Calculated properties

Ni (Fm-3m); PBEsol; density of electronic states g(E) within roughly 0.2 eV on either side of the Fermi level 1.632 states/eV per atom; ⟨v_F⟩ 2.877 10⁵ m/s; spin polarisation in the vicinity of the Fermi level -79.20 %; polycrystalline shear modulus in the Voigt-Reuss-Hill approximation 104.2 GPa; polycrystalline Young's modulus (Hill) 270.9 GPa; elastic stiffness constant C11 310.7 GPa; vs measured: shear modulus 80 GPa, Young's modulus 210 GPa (fcc), C11 245 GPa (fcc)
ZnSiSb2 (P3m1), +2.4% uniaxial strain along [0001]; LDA; density of electronic states g(E) within roughly 0.2 eV on either side of the Fermi level 0.287 states/eV per atom; E_strained − E_unstrained 4.662 meV atom⁻¹; σ_uniaxial (tensile > 0) 2.243 GPa
Fe3Co (R-3m); WC; density of electronic states g(E) within roughly 0.2 eV on either side of the Fermi level 0.896 states/eV per atom; ⟨v_F⟩ 3.608 10⁵ m/s; spin polarisation in the vicinity of the Fermi level 4.28 %; highest spin magnetic moment among all atomic sites 2.300 μB
RhCu2Al6 (I4/mmm), at 3 GPa; LDA; density of electronic states g(E) within roughly 0.2 eV on either side of the Fermi level 0.332 states/eV per atom
W3Mo2N5 (Amm2); WC; density of electronic states g(E) within roughly 0.2 eV on either side of the Fermi level 0.510 states/eV per atom
C49 zirconium disilicide, +1% biaxial strain in the (001) plane; revPBE; density of electronic states g(E) within roughly 0.2 eV on either side of the Fermi level 0.237 states/eV per atom
Ni4AgAuSn2 (P4/mmm); PBE; density of electronic states g(E) within roughly 0.2 eV on either side of the Fermi level 0.555 states/eV per atom
Pb3SiGe4 (P3m1); PBEsol+D3(BJ); density of electronic states g(E) within roughly 0.2 eV on either side of the Fermi level 0.151 states/eV per atom